{"compound": "SiMe3(NEt2) adsorbed on TiN(111), with a full layer of O in the places of the next N, and H on one O in three", "system": "coverage 1.08 per nm², intact", "method": "r2SCAN+rVV10", "remark": "an idealized termination", "adsorption-induced deformation energy of the surface [eV]": 0.19, "adsorbate preparation energy [eV]": 0.21, "interaction energy of the deformed adsorbate and surface [eV]": -1.59, "adsorption energy contribution from nonlocal vdW correlation [eV]": -0.67}
{"compound": "a-AlF3", "system": "reaction AlH2* + F* + H2(g) → AlH3* + HF(g) at a top Al atom (originally bonded to 5 F), 1.39 nm² surface cell", "method": "RPBE//r2SCAN+rVV10", "remark": "not checked against measurements; a state may be metastable; one site of one small amorphous model", "reaction energy of ligand uptake [eV]": 1.87}